[rev-vdW-DF2] the transition state for diffusion of S into the Al/Sc-terminated Al3Sc(111) surface, 1.1 S atoms/nm², between its most stable site up to 2.15 Å deep and that 2.15 to 4.3 Å deep (remark: the saddle leads to a state with a displaced host atom): height h of S above the top atoms of the bare surface = -3.42 Å, closest sulfur–aluminum contact distance = 2.27 Å, closest sulfur–scandium contact distance = 2.37 Å, Bader effective charge of S = -2.02 e
[rev-vdW-DF2] single S-for-Ta substitution 3.3 Å under the terminating Si plane of TaSi2(10-12), optimized geometry has S off its nominal site (remark: a host atom moved far off its site; metastable, as a structure with a displaced host atom lies lower): height h of S above the top atoms of the bare surface = -2.26 Å, displacement Δr of S from its nominal lattice site = 1.17 Å, closest sulfur–silicon contact distance = 2.24 Å, closest sulfur–tantalum contact distance = 2.59 Å, Bader effective charge of S = -1.15 e, largest shift in a host atom's position = 1.46 Å
[rev-vdW-DF2] S substituting for one Ni atom at a depth of 4.2 Å in Al/Ni-terminated NiAl(110): height h of S above the top atoms of the bare surface = -4.20 Å, displacement Δr of S from its nominal lattice site = 0.05 Å, closest sulfur–aluminum contact distance = 2.51 Å, closest sulfur–nickel contact distance = 2.92 Å, Bader effective charge of S = -1.65 e, largest shift in a host atom's position = 0.14 Å
[rev-vdW-DF2] sulfur incorporated at one lattice site of the silicon plane that terminates the (112) surface of tetragonal MoSi2, optimized geometry has S off its nominal site: height h of S above the top atoms of the bare surface = 0.31 Å, displacement Δr of S from its nominal lattice site = 0.83 Å, closest sulfur–silicon contact distance = 2.24 Å, closest sulfur–molybdenum contact distance = 2.67 Å, Bader effective charge of S = -0.87 e, largest shift in a host atom's position = 0.54 Å
[rev-vdW-DF2] S substituting for one Ir atom at a depth of 2.3 Å in Al/Ir-terminated IrAl(110), optimized geometry has S off its nominal site (remark: metastable, as the impurity lies over 1 eV lower away from the site): height h of S above the top atoms of the bare surface = -1.52 Å, displacement Δr of S from its nominal lattice site = 1.00 Å, closest sulfur–aluminum contact distance = 2.39 Å, closest sulfur–iridium contact distance = 2.48 Å, Bader effective charge of S = -0.99 e, largest shift in a host atom's position = 0.61 Å
[rev-vdW-DF2] S in place of one Ni atom 2.0 Å below the ferromagnetic Ni(111) surface: height h of S above the top atoms of the bare surface = -1.65 Å, displacement Δr of S from its nominal lattice site = 0.41 Å, closest sulfur–nickel contact distance = 2.21 Å, Bader effective charge of S = -0.45 e, change in the slab's magnetic moment = -2.2 μB, largest shift in a host atom's position = 0.12 Å
[rev-vdW-DF2] S_Al in CoAl(110) (Al/Co-terminated, site depth 2.1 Å): height h of S above the top atoms of the bare surface = -2.09 Å, displacement Δr of S from its nominal lattice site = 0.03 Å, closest sulfur–cobalt contact distance = 2.18 Å, Bader effective charge of S = -0.66 e, largest shift in a host atom's position = 0.18 Å
[rev-vdW-DF2] S adatom on Al(111), sulfur in the energetically favored site, area density 2.0 nm⁻²: height h of S above the top atoms of the bare surface = 1.54 Å, closest sulfur–aluminum contact distance = 2.35 Å, Bader effective charge of S = -1.53 e